Mn3Co5 in Pmm2 was studied in MACE-MPA-0 (machine-learned potential), where its E_form equals 0.03 eV/atom.